Simulation summary

We ran RPBE//rev-vdW-DF2 on the reaction 11/7 Mo5Si3(s) + Mo(N(CH3)2)4(g) → 6/7 MoSi2(s) + Si3N4(s) + 8 MoC(s) + 12 H2(g) (remark: this method missed its lab check, putting depositions too far uphill) and found that its electronic reaction energy is -1.61 eV, its reaction free energy with each gas at 1 bar (200 °C) is -9.53 eV, its reaction free energy with each gas at 1 bar (300 °C) is -10.62 eV and its reaction free energy with each gas at 1 bar (400 °C) is -11.75 eV. We ran ωB97M-V//ωB97X-D3(BJ) on the gas-phase ion-pair formation e⁻ + NbF4(OiPr) → NbF3(OiPr)⁺ + F⁻ + e⁻ (remark: not checked against measurements) and found that its thermochemical threshold energy at 0 K is 8.91 eV. We ran r²SCAN+rVV10//rev-vdW-DF2 on the reaction MoO2(acac)2* → MoO(acac)2* + O* on Mo(321) precovered with 5.4 CO per nm² (1.67 nm² cell, acac: acetylacetonate) (remark: the same calculation in rev-vdW-DF2 missed its lab check on clean surfaces' barriers; the surface itself rearranges; the layer rearranges into a higher form than its reference, and a lower one may exist; the clean surface was searched harder than the layer; it binds differently on the clean surface) and found that its energy of the transition state less that on the clean surface, both relative to the gas is 2.37 eV. We ran rev-vdW-DF2 on atomic Si adsorbed on Si-terminated Mo3Si(110) precovered with 14.8 Si per nm² (1.35 nm² cell) (remark: this method missed its lab check on clean surfaces; the layer has a lower arrangement that the search missed) and found that its formation energy (against SiH4(g) and H2(g)) is 0.20 eV and its change in adsorption energy from the clean surface (positive if weaker) is 0.77 eV.